DFT results

CsCoO2 (space group Fdd2) by r²SCAN+U => total magnetic moment per atom 0.00 μB/atom
Ca$_{3}$AlSb$_{3}$ (space group Pnma) by r2SCAN => total magnetic moment per atom 0.00 μB/atom
BaGeBi₂ (space group I4̄2d) by r²SCAN+rVV10 => total magnetic moment per atom 0.00 μB/atom
SiTe$_{2}$ (silicon ditelluride) (space group P$\bar{3}$m1) by vdW-DF-cx => total magnetic moment per atom 0.00 μB/atom
SrC$_{2}$ (strontium dicarbide) (space group R$\bar{3}$m) by r2SCAN => total magnetic moment per atom 0.00 μB/atom
Sc$_{6}$MnNi (space group P2$_{1}$/m) by r2SCAN => total magnetic moment per atom 0.01 μB/atom
Ge$_{2}$Se$_{5}$ (space group C2/c) by r²SCAN+rVV10 => total magnetic moment per atom 0.00 μB/atom
LuTiO$_{3}$ (space group Cc) by r²SCAN+U (remark: the magnetic order is undecided) => total magnetic moment per atom 0.07 μB/atom
Cs3Bi2Cu3S6 (space group C2/m) by r²SCANh => total magnetic moment per atom 0.00 μB/atom
SrO$_{2}$ (strontium peroxide) (space group P1) by r²SCANh => total magnetic moment per atom 0.00 μB/atom
Ga$_{2}$RuO$_{6}$ (space group P2$_{1}$/c) by r2SCAN => total magnetic moment per atom 0.00 μB/atom
Co$_{3}$GaGe$_{3}$ (space group F222) by r2SCAN => total magnetic moment per atom 0.00 μB/atom
Ti$_{4}$ON$_{4}$ (space group Cmcm) by r2SCAN => total magnetic moment per atom 0.00 μB/atom
FeScSb$_{2}$O$_{6}$ (space group P$\bar{1}$) by r²SCAN+U+rVV10 => total magnetic moment per atom 0.00 μB/atom
YCoMnO$_{5}$ (space group P$\bar{1}$) by r²SCAN+U (remark: the magnetic order is undecided) => total magnetic moment per atom 0.38 μB/atom
Ag3B7O13Cl (space group F-43c) by r2SCAN => total magnetic moment per atom 0.00 μB/atom
Y3TiO6 (space group Cmmm) by r²SCAN+U => total magnetic moment per atom 0.00 μB/atom
LaAg$_{3}$Sb$_{2}$ (space group P2/c) by r²SCAN+rVV10 => total magnetic moment per atom 0.00 μB/atom
Ti2CuSn (space group I4/mmm) by r2SCAN => total magnetic moment per atom 0.00 μB/atom
Cu$_{2}$MgO$_{3}$ (space group Pmmn) by r²SCAN+U => total magnetic moment per atom 0.00 μB/atom
Y$_{2}$GaN$_{3}$ (space group Pnma) by r2SCAN => total magnetic moment per atom 0.00 μB/atom
bilayer Ruddlesden-Popper Sr$_{3}$Mo$_{2}$O$_{7}$ by r²SCAN+rVV10 => total magnetic moment per atom 0.00 μB/atom
FeSbO$_{4}$ (iron(III) antimonate) (space group I4$_{1}$md) by r²SCAN+U => total magnetic moment per atom 0.00 μB/atom
Y$_{2}$GeO (space group I$\bar{4}$2d) by r2SCAN => total magnetic moment per atom 0.00 μB/atom